Simulation summary

r²SCAN+rVV10 gives w-CdSe with a 180° domain wall on (21-30) (an IDB* with a kink every 2½ cells, whose step moves those kinks, at +3% biaxial strain across the polar axis) a mean bond distance around Cd atoms in the domain interior of 2.673 Å, a Cd mean bond length (domain wall) of 2.678 Å and an average bond distance around Cd in the transition state of domain-wall migration of 2.693 Å.

r²SCAN+rVV10 predicts that defect pyrochlore CdZrO3 (stress-free, space group Fd-3m) (remark: not checked against measurements; the defect-pyrochlore cell is probably only metastable; the defect-pyrochlore cell's phonons weren't tested) has an average bond length at the Cd sites of 2.452 Å, an effective number of neighbours coordinating cadmium of 6, an average bond length at the Zr sites of 2.089 Å and an effective number of neighbours coordinating zirconium of 6.

r²SCAN+rVV10 gives w-CdS with a 180° domain wall on (31-40) (an IDB* with a kink every 3½ cells, whose step moves those kinks) a mean bond distance around Cd atoms in the domain interior of 2.534 Å, a Cd mean bond length (domain wall) of 2.534 Å and an average bond distance around Cd in the transition state of domain-wall migration of 2.531 Å.